Simulation summary

| compound | space group | case | theory | remark | result |
|---|---|---|---|---|---|
| gaseous Mo(NtBu)2Br2 | - | name: dibromobis(tert-butylimido)molybdenum | binary-encounter-Bethe (BEB) theory on Hartree-Fock orbitals with an ωB97M-V threshold | not checked against measurements; Hartree-Fock's electronic state may differ from DFT's | Maxwellian-averaged ionization rate coefficient at an electron temperature of 2 eV 9e-16 m³/s; Maxwellian-averaged ionization rate coefficient at an electron temperature of 3 eV 7.1e-15 m³/s; Maxwellian-averaged ionization rate coefficient at an electron temperature of 5 eV 4.6e-14 m³/s; Maxwellian-averaged ionization rate coefficient at an electron temperature of 10 eV 2.4e-13 m³/s |
| the gas-phase ion-pair formation e⁻ + NSi2H6 → SiH3N⁺ (rearranged) + SiH3⁻ + e⁻ | - | parent molecule: disilylaminyl radical | PBE0-D3(BJ)//ωB97X-D3(BJ) | not checked against measurements | thermodynamic threshold (T = 0 K) 9.65 eV |
| ZrCuGe | Pnma | r2SCAN structure, axes b < a < c | r2SCAN+SOC | - | (ρ₀λ)_a, constant mean free path 14.4 ×10⁻¹⁶ Ω m²; ρ₀λ product along b (constant mean free path approximation) 24.7 ×10⁻¹⁶ Ω m²; resistivity–mean free path product for transport along c, constant-λ approximation 25.3 ×10⁻¹⁶ Ω m²; ρ0λ from the directionally averaged conductivity in the constant-mean-free-path approximation 20.0 ×10⁻¹⁶ Ω m² |
| gaseous MoF2(OH)⁻ | - | triplet, anion of: difluoro(hydroxo)molybdenum | ωB97M-V//ωB97X-D3(BJ) | a ground state's spin is unsure | electronic energy difference E(quintet) − E(triplet) 0.06 eV |
| 3C-GaP | - | F_P, with the pure elements as reservoirs | DFT-HSE06 | not checked against measurements | energy of defect formation with the Fermi level at the gap centre -0.47 eV; favored charge state for the Fermi level at the gap center 0.00 e; defect formation energy of the +2 charge state for EF at the valence band edge -2.08 eV; defect formation energy of the 0 charge state for EF at the valence band edge -0.47 eV |
| zinc-blende GaAs | - | H_As, charge -2, H relaxed off the site, like an interstitial beside a vacancy, no free-carrier scattering, 1e20 defects/cm³ | HSE06 (partly with r2SCAN force constants) + T-matrix and Boltzmann transport | the same calculation in r2SCAN missed its lab check on dopants that give free carriers; the defect's scattering is probably a little low; may not be converged in the phonon mesh; from a small supercell, whose images affect the defect strongly; rough, as an atom is too loosely held to be harmonic | 300 K lattice thermal conductivity with phonon MFPs boundary-limited to 20 nm 4.38 W/mK; 300 K lattice thermal conductivity with phonon MFPs boundary-limited to 100 nm 6.67 W/mK; 300 K lattice thermal conductivity with phonon MFPs boundary-limited to 1000 nm 8.07 W/mK |
| bare InP (110) surface | - | reaction PH2C(CH3)3(g) → PHC(CH3)3* + H* (dissociative adsorption; PHC(CH3)3 goes to the In atom and H to the P atom) at two top atoms that surface each other across a trough (bare In and bare P), 1.47 nm² cell | rev-vdW-DF2//r2SCAN+rVV10 | r2SCAN+rVV10 missed its lab check on barriers | activation energy from the adsorbed state 0.61 eV; barrier height measured from the separated reactants -0.43 eV; Ea,rev 0.12 eV |
| polar orthorhombic (Pca21) HfO2 with Ce on 18.8% of the cation sites | - | stress-free, one quasi-random Hf26Ce6O64 cell | DFT-HSE06 | not checked against measurements | calculated band gap (counting any defect levels) 3.93 eV |